Ba2SrPbTe4 in P2/m | r²SCAN | ⟨d⟩ from the Te site to its 6 NNs 3.425 angstrom
SrCa4CdTe6 in C2/m | HSE06 | ⟨d⟩ from the Te site to its 6 NNs 3.197 angstrom
La6N4TeS in C2/m | r²SCAN | ⟨d⟩ from the Te site to its 6 NNs 3.159 angstrom
MgZnPbSnTe4 in P2/m | r²SCAN | ⟨d⟩ from the Te site to its 6 NNs 3.084 angstrom
Na2BiInTe4 in P2/m | r²SCAN | ⟨d⟩ from the Te site to its 6 NNs 3.171 angstrom
Pb3SnTe4 in C2/m | r²SCAN | ⟨d⟩ from the Te site to its 6 NNs 3.248 angstrom